| Crystal | Space group | Case | Theory | Remark | Net spin moment of the cell [μB] | Largest spin moment on one atom [μB] |
|---|---|---|---|---|---|---|
| Ga5AlAs3Sb3 | #6 | Fe_Ga (site 3 of 5), 1 in 10 | LDA | doubtful: the moment doesn't fit the electron count, so bands are partly filled on this k-mesh | 3.221 | 2.633 |